First-principles data

CGeLaZn2 (Cmcm, orthorhombic), under biaxial strain of +1.6% in the (001) plane / rSCAN / density of states N(E) averaged over approximately EF ± 0.2 eV 0.406 states/eV per atom